Simulation summary

| Compound | Space group | System | Theory | Remark | Result | measured |
|---|---|---|---|---|---|---|
| LaYRhCu | Amm2 | - | r2SCAN+rVV10 | - | density of states within about 0.2 eV of the Fermi level 0.623 states/eV per atom; mean Fermi velocity 4.193 10⁵ m/s | - |
| stibnite Sb2S3 | Pnma | +4.5% biaxial strain in the (001) plane, other dimensions held | HSE06+D3(BJ) | - | calculated smallest direct gap 1.800 eV | unstrained Sb2S3 (Pnma): smallest direct gap = 1.72 eV (single crystal, direct, optical absorption) |
| Ge$_{3}$Se$_{4}$O$_{2}$ | P1 | (010) in-plane biaxial strain of +2.4%, no out-of-plane cell relaxation | evGW0@PBEsol | - | calculated smallest direct gap 2.681 eV | - |
| CsKGeCl$_{6}$ | F-43m | - | r2SCAN+D3(BJ)-ATM | - | mean electronic relative permittivity 2.853; long-wavelength refractive index (mean over directions) 1.689; birefringence (extraordinary less ordinary index) 0.000 | - |
| MoCuAl | I4mm | - | PET-OMAD-S (machine-learned potential) | without LO-TO splitting | top optical phonon 318 cm⁻¹ | - |
| PtClBr$_{3}$ | Cc | - | GGA-PBEsol | doubtful: it includes the strain energy of another functional's geometry | energy of formation -0.49 eV per atom | - |
| PdNi2Tl | P4/mmm | - | PBEsol+DMFT | - | largest lasting moment of a d shell in the paramagnet 0.361 μB; largest instantaneous moment of a d shell 1.011 μB; mass enhancement of the quasiparticles 2.391 | - |
| Cs$_{2}$CaCdBi$_{2}$ | P-4m2 | - | GGA-PBEsol | - | calculated band gap 0.27 eV | - |
| Na$_{2}$PbGeS$_{4}$ | I-42m | - | r2SCAN+rVV10+SOC | - | hole mass (harmonic mean over directions) 0.958 m_e | - |
| Sn3Ge2Si3 | P3m1 | at 1.5 GPa | DFT-LDA | - | volume 24.9 Å³ per atom | - |
| CaVZnF6 | P312 | +2.4% biaxial strain in the (0001) plane | CAM-B3LYP | - | lowest optical phonon at the zone centre (negative if imaginary) 122.3 cm⁻¹ | - |
| RbAgAsCl$_{6}$ | C2 | - | r²SCAN | - | lowest optical phonon at the zone centre (negative if imaginary) 23.77 cm⁻¹ | - |
| LuVO$_{4}$ | Cmcm | - | HSE06+BSE | doubtful | binding energy of the lowest direct exciton 1.566 eV; energy of the lowest bright exciton 3.548 eV; refractive index at 589 nm with excitons 2.051 | - |
| In$_{2}$Sb | C2/m | - | SG4 | - | volume 25.9 Å³ per atom | - |
| 8H-SiC | - | +1.5% axial strain in the [0001] direction | r²SCAN | - | mean transverse strain -0.110 % | - |
| LaMgNi$_{2}$Ga$_{2}$ | P-3m1 | under 9 GPa pressure | r²SCAN | - | volume 16.5 Å³ per atom | - |
| Sc$_{2}$WB$_{6}$ | P6/mmm | - | GGA-PBEsol | - | lowest optical phonon at the zone centre (negative if imaginary) 231.8 cm⁻¹; resistivity from phonons at 300 K (in the basal plane) 9.911 μΩ cm; resistivity from phonons at 300 K (along c) 13.45 μΩ cm; electron-phonon coupling constant λ 0.177; electrons' mean free path at 300 K 29.15 nm | - |
| Li$_{2}$LaAlTe$_{4}$ | P2/m | - | PET-MAD-S 1.6 (machine-learned potential) | - | volume 28.3 Å³ per atom | - |
| Mo$_{2}$RhPt | P4/mmm | - | GGA-PBEsol | - | volume 14.6 Å³ per atom | - |
| FeB | P-6m2 | (11-20) in-plane biaxial strain of +2.25%, no out-of-plane cell relaxation | GGA-PBEsol | - | calculated band gap 0.00 eV | unstrained FeB (Pnma): band gap = 0 eV (a metal, no gap) |
| Ga$_{3}$Al$_{2}$N$_{5}$ | I-4m2 | - | GGA-PBEsol | - | volume 11.0 Å³ per atom | - |
| Ag2S3 | Fdd2 | - | GGA-PBEsol | - | volume 19.7 Å³ per atom | - |
| ZrV$_{4}$W | F-43m | cell parameters taken from TiV$_{4}$W | r²SCAN | - | mean distance to the nearest neighbour 2.615 Å; mean distance from the Zr site to its 16 nearest neighbours 2.934 Å | - |
| Hf$_{2}$ZrSeTe$_{5}$ | P3m1 | under 4 GPa pressure | rVV10 | - | density of states within about 0.2 eV of the Fermi level 0.296 states/eV per atom | - |
| Mg$_{4}$STe$_{3}$ | Cm | - | GGA-PBEsol | - | bulk modulus 40 GPa | - |
| YInS$_{2}$ | P6$_{3}$/mmc | - | HSE | - | calculated smallest direct gap 2.427 eV; hole mass (harmonic mean over directions) 0.307 m_e | - |
| TiTa2C2 | Immm | - | HSEsol | - | calculated band gap 0.00 eV | - |
| KSrSCl | R3m | - | DFT-LDA | - | calculated band gap 2.90 eV | - |
| Ca$_{2}$SeH$_{2}$ | P-3m1 | - | PBE0-1/3 | - | calculated band gap 3.50 eV | - |
| Zr$_{2}$Nb$_{2}$CB$_{3}$ | Cmmm | - | HSE | - | calculated band gap 0.00 eV | - |
| PtAuAgIn | P4$_{2}$/mmc | - | r²SCAN | - | density of states within about 0.2 eV of the Fermi level 0.334 states/eV per atom | - |
| BeCN2 | I-4m2 | - | PET-OMat-S (machine-learned potential) | without LO-TO splitting | top optical phonon 2134 cm⁻¹ | - |